First-principles data

zircon-type hafnium silicate, Va_Si
functional: PBE0
remark: v_Si(-4) may not be converged; v_Si can rearrange into a lower defect
metastable transition level above valence band (-3/-4): 3.29 eV

monoclinic hafnium oxide in P21/c, C_O
functional: HSE06 hybrid DFT
metastable transition level above valence band (+5/+4): 1.36 eV
metastable transition level below conduction band (+5/+4): 4.32 eV
metastable transition level above valence band (+3/+2): 2.95 eV
metastable transition level below conduction band (+3/+2): 2.74 eV
metastable transition level above valence band (+2/+1): 2.79 eV
metastable transition level below conduction band (+2/+1): 2.90 eV

4H-SiC in P63mc, B on C's site next to F on C's site
functional: r2SCAN meta-GGA
metastable transition level above valence band (+2/+1): 1.15 eV
metastable transition level above valence band (+1/0): 0.98 eV

beta-gallium oxide, (C_O–Hf_Ga) defect complex
functional: PBE0
remark: C_O–Hf_Ga(+5) may not be converged; the host may rearrange around C_O–Hf_Ga(+5)
metastable transition level above valence band (+5/+4): 2.26 eV

zinc-blende cadmium telluride in F-43m, As_Te
functional: HSE06 hybrid DFT
remark: the host may rearrange around As_Te(+1)
metastable transition level above valence band (+1/0): 0.23 eV
metastable transition level below conduction band (+1/0): 1.28 eV

zinc-blende GaP in F-43m, Zn on Ga's site next to a vacancy of P
functional: HSE06 hybrid DFT
metastable transition level above valence band (+2/+1): 0.60 eV
metastable transition level below conduction band (+2/+1): 1.64 eV
metastable transition level above valence band (+1/0): 0.32 eV
metastable transition level below conduction band (+1/0): 1.92 eV

α-Al2O3 in R-3c, Zn on Al's site next to interstitial Cu
functional: HSE06 hybrid DFT
remark: the host may rearrange around Zn_Al–Cu_i(-2); Zn_Al–Cu_i can rearrange into a lower defect
metastable transition level above valence band (-1/-2): 7.41 eV
metastable transition level below conduction band (-1/-2): 0.70 eV

tetragonal zirconium silicate in I41/amd, (F_O–Y_Zr) defect complex
functional: HSE06 hybrid DFT
metastable transition level above valence band (0/-1): 6.08 eV
metastable transition level below conduction band (0/-1): 0.38 eV